Computed values

Formula  Case  Functional  Remark  Result
a free-standing (111) film of 5 cation layers cut from polar orthorhombic (Pca21) HfO2  polar axis c, with 1 × (O replaced by N on the positive face and H⁺ added on the negative face) per 45 Å² cell  r2SCAN+rVV10  not checked against measurements  per-pair energy of placing charges on the bare film's surfaces by reaction with NH3 and elimination of H2O (negative means energetically favourable) 0.399 eV
freestanding Hf0.5Zr0.5O2 membrane with (100) faces and 8 cation layers, derived from the tetragonal P42/nmc polymorph  indexed on a 3.6 × 3.6 × 5.2 Å cell, Hf and Zr in alternate planes, with 3 NH3 taken up on each face per 37 Å² cell  r2SCAN on r2SCAN+rVV10 geometries  not checked against measurements; the bare film is only metastable  ΔE per adsorbed NH3 with respect to the clean film (negative when adsorption is favored) -1.039 eV
unsupported (001) nanosheet comprising 6 cationic layers of orthorhombic Pca21-ZrO2  polar axis c, 1×2 cell, with 2 × (OH⁻ added on the positive face and H⁺ added on the negative face) per 53 Å² cell  LDA on r2SCAN+rVV10 geometries  not checked against measurements; rough, as the bare film leaves this phase  E_ads per charge pair put on the faces of the bare film by taking up H2O (negative if favourable) -1.630 eV